Calculated properties

AgFeSe<sub>2</sub>O<sub>8</sub> [C2/m, No. 12] by r2SCAN+U -> largest on-site spin moment (sphere-integrated) 4.01 μ_B
NiYBaS<sub>3</sub> [Cmcm, No. 63] by r2SCAN meta-GGA -> largest on-site spin moment (sphere-integrated) 0.87 μ_B
SnCo<sub>2</sub> [Pnma, No. 62] by r2SCAN meta-GGA -> largest on-site spin moment (sphere-integrated) 1.57 μ_B, energy difference E<sub>non</sub>-AM − E<sub>AM</sub> between the most stable non-altermagnetic and altermagnetic orders -105 meV per magnetic atom
Ba2CuTeO6 [I4/mmm] by r2SCAN+U -> largest on-site spin moment (sphere-integrated) 0.72 μ_B
Nb<sub>2</sub>TiRa<sub>3</sub>O<sub>9</sub> [C2/m, No. 12] by r2SCAN+U -> largest on-site spin moment (sphere-integrated) 0.73 μ_B
Ga<sub>2</sub>Ni<sub>3</sub>Fe [P-3m1, No. 164] by r2SCAN meta-GGA -> largest on-site spin moment (sphere-integrated) 3.07 μ_B
MnZr<sub>5</sub>Sb<sub>2</sub> [I4/mcm, No. 140] by r2SCAN meta-GGA -> largest on-site spin moment (sphere-integrated) 3.53 μ_B
Ca2MnPt4Ge3 [P-4m2] by r2SCAN meta-GGA -> largest on-site spin moment (sphere-integrated) 3.93 μ_B
Np<sub>3</sub>NaRb<sub>3</sub>S<sub>8</sub> [R-3m, No. 166] by r2SCAN+rVV10 -> largest on-site spin moment (sphere-integrated) 2.93 μ_B
Pt<sub>3</sub>Mn<sub>2</sub>Ta [P4/mmm, No. 123] by r2SCAN meta-GGA -> largest on-site spin moment (sphere-integrated) 4.05 μ_B
Fe<sub>3</sub>Y<sub>2</sub>Ge<sub>5</sub> [Ibam, No. 72] by r2SCAN meta-GGA -> largest on-site spin moment (sphere-integrated) 2.47 μ_B, energy difference E<sub>non</sub>-AM − E<sub>AM</sub> between the most stable non-altermagnetic and altermagnetic orders -103 meV per magnetic atom
Ga<sub>2</sub>Rh<sub>4</sub>MnMg [P4/mmm, No. 123] by r2SCAN meta-GGA -> largest on-site spin moment (sphere-integrated) 3.83 μ_B
NbVS4 [Cmm2] by r2SCAN+rVV10 -> largest on-site spin moment (sphere-integrated) 1.14 μ_B
C<sub>7</sub>H<sub>11</sub>MnN<sub>2</sub>O<sub>4</sub>P [P2<sub>1</sub>, No. 4] by r2SCAN+rVV10 -> largest on-site spin moment (sphere-integrated) 4.14 μ_B, avg. spin splitting (VBM − 1 eV to VBM) 0.002 eV, average spin splitting in the lowest 1 eV of unoccupied states 0.00 eV, energy difference E<sub>non</sub>-AM − E<sub>AM</sub> between the most stable non-altermagnetic and altermagnetic orders 0.0 meV per magnetic atom
CoKIO<sub>6</sub> [P312, No. 149] by r2SCAN meta-GGA -> largest on-site spin moment (sphere-integrated) 0.75 μ_B
VF<sub>4</sub> [P2<sub>1</sub>/c, No. 14] by r2SCAN+U+rVV10 -> largest on-site spin moment (sphere-integrated) 0.75 μ_B, avg. spin splitting (VBM − 1 eV to VBM) 0.015 eV, average spin splitting in the lowest 1 eV of unoccupied states 0.013 eV, energy difference E<sub>non</sub>-AM − E<sub>AM</sub> between the most stable non-altermagnetic and altermagnetic orders 0.0 meV per magnetic atom
NiY<sub>6</sub>Te<sub>2</sub> [P-62m, No. 189] by r2SCAN+rVV10 -> largest on-site spin moment (sphere-integrated) 0.21 μ_B
Pd<sub>5</sub>CrS [P4/mmm, No. 123] by r2SCAN meta-GGA -> largest on-site spin moment (sphere-integrated) 3.55 μ_B
Sn<sub>2</sub>TiZr<sub>3</sub> [Ibam, No. 72] by r2SCAN meta-GGA -> largest on-site spin moment (sphere-integrated) 1.01 μ_B
TiZr<sub>2</sub>Si<sub>2</sub> [P4/mbm, No. 127] by r2SCAN meta-GGA -> largest on-site spin moment (sphere-integrated) 0.78 μ_B, energy difference E<sub>non</sub>-AM − E<sub>AM</sub> between the most stable non-altermagnetic and altermagnetic orders -55 meV per magnetic atom
TiFeZnLaO<sub>6</sub> [Pc, No. 7] by r2SCAN+U -> largest on-site spin moment (sphere-integrated) 3.82 μ_B, avg. spin splitting (VBM − 1 eV to VBM) 0.023 eV, average spin splitting in the lowest 1 eV of unoccupied states 0.021 eV
Co<sub>3</sub>FrO<sub>6</sub> [C2/m, No. 12] by r2SCAN+U -> largest on-site spin moment (sphere-integrated) 1.05 μ_B
Na2TlMnO4 [P2/m] by r2SCAN+U -> largest on-site spin moment (sphere-integrated) 3.39 μ_B
TcPbF<sub>6</sub> [C2/m, No. 12] by r2SCAN meta-GGA -> largest on-site spin moment (sphere-integrated) 1.74 μ_B
V<sub>2</sub>TiLi<sub>2</sub>O<sub>6</sub> [P-1, No. 2] by r2SCAN+U -> largest on-site spin moment (sphere-integrated) 1.47 μ_B
CrYGeO<sub>5</sub> [Pbam, No. 55] by r2SCAN+U -> largest on-site spin moment (sphere-integrated) 2.37 μ_B, energy difference E<sub>non</sub>-AM − E<sub>AM</sub> between the most stable non-altermagnetic and altermagnetic orders -33 meV per magnetic atom
MnO<sub>5</sub>P [C2/c, No. 15] by r2SCAN+U -> largest on-site spin moment (sphere-integrated) 2.56 μ_B
Ce2Sn5 [Cmmm] by r2SCAN meta-GGA -> largest on-site spin moment (sphere-integrated) 0.99 μ_B
NpCuLiTe<sub>3</sub> [Pmma, No. 51] by r2SCAN+rVV10 -> largest on-site spin moment (sphere-integrated) 3.35 μ_B, energy difference E<sub>non</sub>-AM − E<sub>AM</sub> between the most stable non-altermagnetic and altermagnetic orders -2.2 meV per magnetic atom
Ga<sub>3</sub>FeSc<sub>3</sub>Ge<sub>2</sub> [P-62m, No. 189] by r2SCAN meta-GGA -> largest on-site spin moment (sphere-integrated) 1.63 μ_B
GdPdAl [Pnma] by r2SCAN meta-GGA -> largest on-site spin moment (sphere-integrated) 7.11 μ_B, energy difference E<sub>non</sub>-AM − E<sub>AM</sub> between the most stable non-altermagnetic and altermagnetic orders -11 meV per magnetic atom
MnRh3Ir12 [P4/mmm] by r2SCAN meta-GGA -> largest on-site spin moment (sphere-integrated) 3.37 μ_B